DFT results

## GaN [P4_2/mnm]
PBEsol results
energy relative to the wurtzite structure: 56.80 meV/atom

## NiAs-type BeS
optB86b-vdW results
energy relative to the wurtzite structure: 487.1 meV/atom

## rock-salt MgSe [Fm-3m]
MACE-MPA-0 (machine-learned potential) results
energy relative to the wurtzite structure: 19.65 meV/atom

## wurtzite CdO, input geometry: Cmc2_1, No. 36
WC results
energy relative to the wurtzite structure: 0.000 meV/atom

## AlN [P6_3/mmc]
HSE12 results
remark: doubtful: it includes the strain energy of another functional's geometry
energy relative to the wurtzite structure: 323.2 meV/atom

## LaN [P6_3/mmc]
r2SCAN results
energy relative to the wurtzite structure: 236.7 meV/atom